the second transition state in the aqueous cleavage of the Ge-Ge bond of GeH(SiH3)2-GeH3 (a cluster model of SiGe) by water, 3 further explicit waters, in pure water, direct path with no adduct; at this point: H transfer | ωB97M-V/SMD//B3LYP-D4 | intrinsic atomic orbital charge on the central Ge: 0.44 e | intrinsic atomic orbital charge on the leaving Ge: -0.17 e
tetragonal (P42/nmc) HfO2 with Nb on 6.25% of the cation sites and N on 3.12% of the anion sites, stress-free, one quasi-random Hf30Nb2O62N2 cell | r²SCAN+rVV10 (remark: this method missed its lab check; the cell is held, and may deform if free; functionals disagree widely) | mean static permittivity (at fixed strain): 72.2 | lowest principal static permittivity (at fixed strain): 18.1 | middle principal static permittivity (at fixed strain): 93.6 | highest principal static permittivity (at fixed strain): 105.1
bare ruthenium (0001) substrate, band of the in-plane vibration of H bonded to three Ru (the higher in wavenumber of 2 such; one mode per cell) at the reacting site after the step aniline → NHPh* + H* (aniline dissociates at a bond to H), 1.0 nm² per periodic cell | rev-vdW-DF2 (remark: not checked against measurements; the product may have lower forms) | infrared intensity (per cell, field normal to the surface): 0.8 km/mol
substitutional F at the O site in a-InGaZnO with In:Ga:Zn = 1:4:1, at the position of a host O atom formerly bound to Ga (1.81 Å), Ga (1.93 Å) and Ga (1.94 Å) | HSE06 (remark: a learned potential made the glass; not checked against measurements; one site in one model; the ion has left its site, so it's more like an interstitial near a neutral vacancy) | transition level below conduction band (+1/-1): -0.50 eV
interstitial hydrogen in amorphous indium gallium zinc oxide (In:Ga:Zn = 5:1:3), net charge -1, bond lengths: H-Zn 1.71 Å, H-In 2.27/2.38 Å, closest H-O contact: 2.60 Å | r2SCAN (remark: a learned potential made the glass; this method's wavenumbers just missed their lab check) | highest harmonic wavenumber of H: 1288 cm-1 | Bader charge of H: -0.49 e
a CuInP2S6-type monolayer of CuInP2S6, at +4% biaxial strain, relaxed from a polar start, dipole pointing up | PBEsol (remark: the same calculation in r2SCAN+rVV10 missed its lab check) | height of the mobile cation above the layer's middle: 1.358 Å
gaseous WF5, name: tungsten pentafluoride | binary-encounter-Bethe (BEB) theory on Hartree-Fock orbitals with an ωB97M-V threshold (remark: not checked against measurements; Hartree-Fock's electronic state may differ from DFT's) | peak total electron-impact ionization cross section: 8.00 Å² | electron energy at the peak of the ionization cross section: 125 eV
isolated neutral Y–Pd atom pair, lowest-lying state found, measured from the free-atom dissociation limit | scalar-relativistic CCSD(T) (remark: not checked against measurements) | interaction energy (1.5 Å apart): 15.17 eV | interaction energy (1.6 Å apart): 7.973 eV | interaction energy (1.8 Å apart): 0.581 eV | interaction energy (2 Å apart): -2.233 eV | interaction energy (2.2 Å apart): -3.120 eV
hydroxylated monoclinic ZrO2(-111), with 2.3 terminal OH, 2.3 bridging OH and 2.3 H2O per nm², band of the bend of OH bonded to two Zr (the lower in wavenumber of 2 such; 3 modes per cell), 1.3 nm² cell | r²SCAN+rVV10 (remark: not checked against measurements) | infrared intensity (per cell, field normal to the surface): 250 km/mol
gaseous BH2Me⁺, doublet, cation of: methylborane | ωB97X-D3(BJ) | highest Hirshfeld spin population on one lone H on the central B: 0.18 | Hirshfeld spin population on the methyl ligand: 0.54
HfO2 in the tetragonal P42/nmc phase with 6.25% lanthanum and 6.25% tantalum substitution on the cation sublattice, epitaxially strained to the (001) plane of the polar phase at 0% biaxial strain, in its own lowest-energy orientation, single Hf28La2Ta2O64 SQS | LDA (remark: the same calculation in r2SCAN+rVV10 missed its lab check; the tetragonal cell is distorted, and is tetragonal only on average) | mean static permittivity (at fixed strain): 31.6 | static permittivity normal to the film (at fixed strain, with its fourfold axis in the film's plane): 38.4 | lowest principal static permittivity (at fixed strain): 19.9 | middle principal static permittivity (at fixed strain): 36.3 | highest principal static permittivity (at fixed strain): 38.5
gas-phase reaction [V(SH)4]2 → 2 V(SH)4 | r²SCAN-D4//PBE0-D3(BJ) (remark: not checked against measurements; a ground state's spin is unsure) | dissociation enthalpy at 298 K: 70.1 kJ/mol
Sb substituting for Si at the Σ9 (221)[1-10] symmetric tilt grain boundary in fluorite CoSi2, 1 solute atom per 1.27 nm² | PBEsol (remark: not checked against measurements) | Rice-Wang change in the work of separation per solute atom (negative if embrittling) (solute left where the cleavage finds it): -1.34 eV
Sr on the Pb site at the 180° ferroelectric domain wall on the (100) plane in tetragonal PbTiO3, a, b lattice-matched to SrTiO3, defect charge 0 e, position (0, 0, 0) in fractions of the non-polar parent unit cell, 1 defect/65 Å² of domain wall, wall constrained to stay flat while moving | PBEsol on r²SCAN+rVV10 geometries (remark: not checked against measurements) | barrier for the wall to step through the defect (easier direction): 0.259 eV | barrier for the wall to step through the defect (harder direction): 0.357 eV | highest overall climb for the wall to pass the defect (easier direction): 0.418 eV | highest overall climb for the wall to pass the defect (harder direction): 0.425 eV | barrier for the same area of wall without the defect: 0.317 eV
Si(100)-(2×1):H with one H on each dimer atom, etch step (*Si)2(*SiH)SiH + HF(g) + HF(g) → (*Si)2(*SiH)SiF + HF(g) + H2(g) (HF replacing H, with a second HF as the proton's relay), 1.18 nm² slab cell | ωB97M-V//r²SCAN+rVV10 (remark: not checked against measurements) | co-adsorption energy of both molecules before reaction (negative if bound): -0.50 eV | reaction energy (from the separated reactants to the separated products): -0.94 eV | reaction energy (from the separated reactants to the adsorbed products, before desorption): -1.38 eV | desorption energy of both gaseous products: 0.43 eV
metal-ferroelectric-metal stack of (001)-oriented P4mm PbTiO3 and Pt(001) electrodes at zero bias, 17 cation planes with TiO2 outermost, ε_biaxial = -2%, Pt in the fcc structure strained to the film's in-plane cell, sharp-interface monodomain model | LDA on r²SCAN+rVV10 geometries (remark: the same calculation in HSE06 missed its lab check) | electron barrier (interface that the polarization points away from): 0.92 eV | electron barrier (interface that the polarization points toward): 1.16 eV | hole barrier (interface that the polarization points away from): 0.76 eV | hole barrier (interface that the polarization points toward): 0.52 eV
aqueous [Ru(C2H3N3)(OH)(H2O)4]²⁺, octahedral, doublet, ligand bound by 1 ring N, protonated at ring N; ligand, in any protonation state: 1,2,3-triazole | ωB97M-V/SMD//B3LYP-D4 with 12 explicit outer waters | total intrinsic atomic orbital charge on the outer waters: 0.55 e
the gas-phase dissociative electron attachment e⁻ + Cu(acac)(N2) → Cu(N2) + acac⁻, acac: acetylacetonato | B2GP-PLYP-D3(BJ)//ωB97X-D3(BJ) (remark: not checked against measurements; a ligand is only loosely held, with no true bond) | thermochemical threshold energy at 0 K: 1.55 eV
aqueous-phase complex formation step [CoF2(H2O)4]⁺ + F⁻ ⇄ [CoF3(H2O)3] + H2O | PBE0-D3(BJ)/SMD//B3LYP-D4 with no outer waters (remark: the same calculation in ωB97M-V/SMD missed its lab check; the method's mean absolute error on like measurements is 8.8 log units) | log10 of the binding constant at 25 °C: 15.6
InP, substitutional Sb impurity at the P site, 1 × 10²⁰ neutral defects per cubic centimeter | PBEsol (partly with r²SCAN force constants) + T-matrix and Boltzmann transport (remark: the same calculation in r2SCAN missed its lab check) | lattice thermal conductivity at 300 K (free paths limited by boundaries to 20 nm): 3.77 W/(m K) | lattice thermal conductivity at 300 K (free paths limited by boundaries to 100 nm): 8.07 W/(m K) | lattice thermal conductivity at 300 K (free paths limited by boundaries to 1000 nm): 15.0 W/(m K)
TaC [#225], Ag diffusion by exchange with a vacancy, substituting for C, as a complex with a vacant C site | PBEsol on r²SCAN geometries (remark: not checked against measurements; activation energies built on it missed their lab check) | migration barrier (in all three dimensions): 3.27 eV | top of the highest hop in which the guest moves (above the lowest guest-vacancy pair): 3.14 eV
zinc-blende AlP [F-43m], H on P's site, neutral, H relaxed off the site, like an interstitial beside a vacancy, 1e20 defects/cm³, 300 K, relaxation-time approximation | r²SCAN + T-matrix and Boltzmann transport (remark: this method missed its lab check) | phonon frequency (below which 50% of the heat is carried): 2.4 THz | phonon mean free path (below which 50% of the heat is carried): 75 nm
monoclinic (P21/c) HfO2 with Te on 12.5% of the cation sites, stress-free, one quasi-random Hf28Te4O64 cell | r²SCAN+rVV10 | mean Born effective charge of Te: 5.53 e | mean Born effective charge of Hf: 5.21 e | mean Born effective charge of O: -2.62 e
SiCl4(a) → SiCl3(a) + Cl(a) on Si-terminated C54-TiSi2(111) with 8.8 atoms/nm² of predeposited Si, slab cell with a surface area of 1.36 nm² | optB88-vdW//rev-vdW-DF2 (remark: not checked against measurements) | reaction energy (each species adsorbed separately): -0.58 eV